Simulation summary

In1 N4 Sc3 (P-43m, No. 215) by GW (G0W0@PBEsol) => calculated band-gap energy 2.9 eV
Bi1 Cu4 Li1 O4 (C2, No. 5), (001) biaxial strain, ε = -1% by PBEsol => first-shell Li bond distance (max.) 2.066 angstrom, strain component in the direction normal to (001) 0.887 %
Nb2W2Mo3 (R3m) by PET-OMat-S (machine-learned potential) => ΔE_f 0.3 eV atom⁻¹
L12 MnPd3 (Pm-3m) by vdW-DF-cx => mean density of states in a window of roughly ±0.2 eV centred on E_F 0.958 states/eV per atom, avg. Fermi velocity v_F 3.267 10⁵ m/s, spin polarisation in the vicinity of the Fermi level -11.90 %, maximum local spin moment 3.902 Bohr magnetons [measured: MnPd3 (long-period Cu3Au-type superlattice, I4/mmm): ordered moment = 4.1 μB (powder, for Mn, neutron diffraction)]